DFT results

Calculations on MnWP₂ (space group #194) with PET-OMat-S (machine-learned potential) yield a bulk modulus of 166 GPa.
With SevenNet-l3i5 (machine-learned potential), we obtain for Co₆IrPt (space group #123) a bulk modulus of 217 GPa.